Calculated properties

Q: What does PBEsol give for Si: the Si(001) surface with 2 P, 1 Si and 1 H added, structure bccd73?
A: The energy from the start is -0.22 eV.